We ran GW (G0W0 from PBE) on LiSrP (P-6m2) and found that its computed direct gap Eg,dir is 1.709 eV.
We ran evGW0@r2SCAN on the cesium lithium iodide CsLiI2 (P4/nmm) (+1.5% [001] uniaxial strain) and found that its computed direct gap Eg,dir is 6.309 eV.